Simulation summary

Task: estimate the mBJ result for SiC [P3m1] (-1% uniaxial strain along [1-100]).
Answer: hole effective mass mh* harmonically averaged over directions 0.642 m₀ and median optical transition energy 8.464 eV
Experimentally, unstrained SiC (4H, P63mc) has a hole mass of 1 m_e (300 K).

Q: What does DFT-PBEsol give for Cu4NiPt [Pm, no. 6]?
A: The cell volume per atom is 11.9 Å3/atom.

Q: What does GAM give for HfK2Li2S4 [C2/m, no. 12] (+1.12% [010]/[001] shear strain)?
A: The computed minimum direct band gap is 1.719 eV.

Task: estimate the HSE03+SOC result for Al4Au2La2PdPt [Amm2, no. 38] (remark: doubtful).
Answer: mean density of states in a window of roughly ±0.2 eV centred on EF 0.496 states/eV per atom

Task: estimate the DFT (r2SCAN) result for CrSi [P213] (-1.5% uniaxial strain along [110]).
Answer: mean density of states in a window of roughly ±0.2 eV centred on EF 0.965 states/eV per atom, strain energy 2.912 meV/atom and longitudinal stress in uniaxial tension (+) or compression (−) -5.266 GPa

Q: What does DFT-PBEsol give for strontium zirconium selenide [Pnma, no. 62]?
A: The cell volume per atom is 24.9 Å3/atom.

Q: What does DFT (r2SCAN) give for Y4Ir3Au [P4/mmm]?
A: The a-axis lattice constant is 3.397 Å, the unit-cell edge length c is 14.37 Å, the mass density is 11.31 g/cm³, the mean nearest-neighbour distance is 2.966 Å, the distance from yttrium to the closest atom in its first coordination shell is 2.933 Å and the maximum first-shell Y–neighbour separation r_max is 3.468 Å.

Q: What does DFT-PBEsol give for Pd10SeS7 [P1] (-2% uniaxial strain along [010])?
A: The cell volume per atom is 16.5 Å3/atom.

Task: estimate the DFT-PBEsol result for BiF6Ti [R-3, no. 148].
Answer: mean density of states in a window of roughly ±0.2 eV centred on EF 0.844 states/eV per atom, spin polarisation in the vicinity of the Fermi level 99.99 % and maximum local spin moment 0.858 μ_B

Task: estimate the DFT-PBEsol result for B5BiP2Sb2 [R3m, no. 160].
Answer: formation energy from the elements 0.32 eV atom⁻¹

Q: What does hybrid DFT (HSE06) give for FeSi2Ti2 [Immm, no. 71] (+4.5% [001]/[010] shear strain)?
A: The computed Eg is 0.00 eV.

Task: estimate the WC result for cubic dimagnesium germanide (+2% biaxial strain parallel to (111), zero out-of-plane strain) (remark: doubtful: the gap is so narrow that the bands may be crossed or inverted).
Answer: computed minimum direct band gap 0.700 eV
In the lab, unstrained Mg2Ge (antifluorite, Fm-3m) shows a smallest direct gap of 1.64 eV (E0 transition at k = 0, tentative assignment, electroreflectance).

Q: What does BEEF-vdW give for Ta3W2 [C2/m, no. 12]?
A: The mean density of states in a window of roughly ±0.2 eV centred on EF is 0.876 states/eV per atom.

Task: estimate the PET-OMat-S (machine-learned potential) result for Al4Co3Ru [P4/mmm, no. 123].
Answer: cell volume per atom 12.1 Å3/atom

Q: What does DFT-PBEsol give for Ga4In3P3Sb4 [R3m, no. 160]?
A: The cell volume per atom is 27.2 Å3/atom.

Task: estimate the DFT (r2SCAN) result for AlPd3 [Pm-3m, no. 221].
Answer: mean density of states in a window of roughly ±0.2 eV centred on EF 0.754 states/eV per atom and average Fermi velocity 3.669 10⁵ m/s

Q: What does hybrid DFT (HSE06) give for Al3Co2Cu [I4/mmm, no. 139] (+2.25% [100]/[001] shear strain)?
A: The mean density of states in a window of roughly ±0.4 eV centred on EF is 0.307 states/eV per atom, the strain energy is 2.532 meV/atom and the shear stress component is 3.067 GPa.

Task: estimate the r2SCANh result for Pt2Se8SnZr [P1, no. 1] (under biaxial strain of +1% in the (001) plane).
Answer: computed Eg 1.17 eV

Task: estimate the PET-OMat-S (machine-learned potential) result for CaAl2As2 [P63/mmc].
Answer: shear modulus (VRH average) 41.39 GPa, polycrystalline Young's modulus (Hill) 100.1 GPa, elastic modulus C11 117.4 GPa, elastic modulus C12 29.98 GPa, elastic modulus C13 28.30 GPa and elastic modulus C33 109.3 GPa

Q: What does DFT (r2SCAN) give for Rh3TiZr2 [Immm, no. 71]?
A: The mean density of states in a window of roughly ±0.2 eV centred on EF is 0.442 states/eV per atom.

Task: estimate the DFT (r2SCAN) result for AsBa2GaPd6 [R-3m, no. 166].
Answer: mass density 8.014 g/cm³, mean nearest-neighbour distance 2.621 Å, a-axis lattice constant 6.667 Å, unit-cell edge length c 17.08 Å and average distance from the Ga site to its 6 nearest neighbors 2.505 Å

Task: estimate the hybrid DFT (HSE06) result for In3IrMg [Pm-3m, no. 221] (in the CoMgIn3 lattice).
Answer: computed Eg 0.00 eV

Q: What does r2SCAN+rVV10 give for CaNi2O4Sb2Se2 [I4/mmm, no. 139] (ε_[110] = -1.2%, uniaxial)?
A: The a-axis lattice constant is 3.714 Å, the unit-cell edge length c is 25.74 Å, the mass density is 5.827 g/cm³, the mean nearest-neighbour distance is 2.191 Å, the distance from oxygen to the closest atom in its first coordination shell is 2.073 Å and the maximum first-shell O–neighbour separation r_max is 2.073 Å.

Task: estimate the DFT-PBEsol result for SnGe [C2/m] (+1.6% biaxial strain in the (001) plane).
Answer: cell volume per atom 29.0 Å3/atom

Q: What does DFT (r2SCAN) give for Li3AgSc8Ni4 [I4/mmm]?
A: The mean density of states in a window of roughly ±0.4 eV centred on EF is 0.747 states/eV per atom.

Task: estimate the MS-B86bl result for AlIn6P5Sb2 [R3m, no. 160] (+2.4% biaxial strain parallel to (0001), zero out-of-plane strain).
Answer: strain energy 12.30 meV/atom and average in-plane stress (tensile positive) 2.871 GPa

Q: What does SevenNet-0 (machine-learned potential) give for Co2IrNb [Amm2, no. 38] (ε_[010] = +2%, uniaxial)?
A: The cell volume per atom is 13.3 Å3/atom.

Q: What does DFT-PBEsol give for BiRb2SbSn2 [P3m1, no. 156]?
A: The formation energy from the elements is -0.30 eV atom⁻¹.

Q: What does SevenNet-0 (machine-learned potential) give for CuF2O2PbSr [Cmcm, no. 63]?
A: The cell volume per atom is 15.2 Å3/atom.

Q: What does DFT-PBEsol give for Al4Fe5Ge [P4/mmm, no. 123]?
A: The magnetization M is 0.25 μ_B/atom.

Q: What does r2SCAN+D3(BJ) give for NbS8Sn2Zr [Pm, no. 6]?
A: The mean density of states in a window of roughly ±0.4 eV centred on EF is 0.208 states/eV per atom.

Task: estimate the rev-vdW-DF2 result for C34H20F4O2 [P-1, no. 2] (at 6 gigapascals).
Answer: computed Eg 0.89 eV